First-principles data

crystal, symmetry, theory, V/N [A^3/atom]
IrAu, "Pm-3m, cubic", MACE-MPA-0 (machine-learned potential), 16